We ran DFT-r2SCAN on Ga₂Se₃ in C2/m and found that its density is 5.440 g/cc, its avg. NN distance r_NN is 2.442 Å, its unit cell dimension a is 16.59 Å, its length of lattice vector b is 3.833 Å, its c is 7.403 Å and its β angle of the conventional unit cell is 102.6 °.